Simulation summary

Within GGA-PBEsol, arsenic substituting for germanium (AsGe) in LaPtGeSi (P2$_{1}$/m) (1 of 8 replaced) is found to have a substitution energy E$_{sub}$ of -0.35 eV.
Within LDA, mercury substituting for indium (HgIn) in Sr$_{2}$Cu$_{3}$InGe$_{4}$ (P$\bar{4}$m2) (1 of 4 replaced) (remark: doubtful: it includes the strain energy of another functional's geometry) is found to have a substitution energy E$_{sub}$ of -0.49 eV.